We ran HSE06 hybrid DFT on double perovskite Sr2MgOsO6 and found that its maximum on-site magnetic moment is 0.87 Bohr magnetons, its magnetization is 0.00 T and its energy gain of the FM state over the most stable alternative spin configuration is -20 meV per magnetic atom.

We ran r2SCAN+U on monoclinic Na2Ni3O5 (space group C2/m, no. 12) (remark: the magnetic order is undecided) and found that its maximum on-site magnetic moment is 1.42 Bohr magnetons, its magnetization is 0.24 T, its modulus of the electron spin polarization P(E_F) is 100 % and its energy gain of the FM state over the most stable alternative spin configuration is -30 meV per magnetic atom.

When hexagonal TiMoN2 (space group P6_3/mmc, no. 194) is calculated with HSE06 hybrid DFT, the maximum on-site magnetic moment is 0.21 Bohr magnetons and the magnetization is 0.15 T.

We ran r2SCAN meta-GGA on hexagonal Zr6FeSn2 (space group P-62m, no. 189) and found that its maximum on-site magnetic moment is 1.81 Bohr magnetons, its magnetization is 0.00 T, its modulus of the electron spin polarization P(E_F) is 0.00 % and its energy gain of the FM state over the most stable alternative spin configuration is -5 meV per magnetic atom.

We ran r2SCAN meta-GGA on tetragonal Fe7Ni5 (space group P4/mmm, no. 123) and found that its maximum on-site magnetic moment is 2.95 Bohr magnetons, its magnetization is 1.98 T, its modulus of the electron spin polarization P(E_F) is 58 % and its energy gain of the FM state over the most stable alternative spin configuration is 20 meV per magnetic atom.

We ran r2SCAN+U on monoclinic ScV2O6 (space group P2_1/c, no. 14) (remark: the magnetic order is undecided) and found that its maximum on-site magnetic moment is 0.72 Bohr magnetons, its magnetization is 0.13 T and its energy gain of the FM state over the most stable alternative spin configuration is 0.0 meV per magnetic atom.

We ran r2SCAN meta-GGA on tetragonal La4Sn2O (space group I4/mmm, no. 139) and found that its maximum on-site magnetic moment is 0.18 Bohr magnetons, its magnetization is 0.08 T and its modulus of the electron spin polarization P(E_F) is 46 %.

When tetragonal TiNi6Zn (space group P4/mmm, no. 123) is calculated with r2SCAN meta-GGA, the maximum on-site magnetic moment is 0.31 Bohr magnetons, the magnetization is 0.17 T and the modulus of the electron spin polarization P(E_F) is 77 %.

When tetragonal CrO(PO4) (space group P4/n, no. 85) is calculated with r2SCAN+rVV10, the maximum on-site magnetic moment is 0.79 Bohr magnetons, the magnetization is 0.15 T and the energy gain of the FM state over the most stable alternative spin configuration is 1 meV per magnetic atom.

We ran r2SCAN+U on Ni3(PO4)2 (space group Cmce) (remark: the magnetic order is undecided) and found that its maximum on-site magnetic moment is 1.72 Bohr magnetons, its magnetization is 0.19 T and its energy gain of the FM state over the most stable alternative spin configuration is -3.2 meV per magnetic atom.

We ran r2SCAN meta-GGA on trigonal PrU2O6 (space group P-3m1, no. 164) (remark: 4f moments left out; the magnetic order is undecided) and found that its maximum on-site magnetic moment is 1.27 Bohr magnetons, its magnetization is 0.28 T and its modulus of the electron spin polarization P(E_F) is 100 %.

When tetragonal LiYNiF6 (space group P4_2nm, no. 102) is calculated with r2SCAN+U (remark: the magnetic order is undecided), the maximum on-site magnetic moment is 1.76 Bohr magnetons, the magnetization is 0.21 T and the energy gain of the FM state over the most stable alternative spin configuration is 0.0 meV per magnetic atom.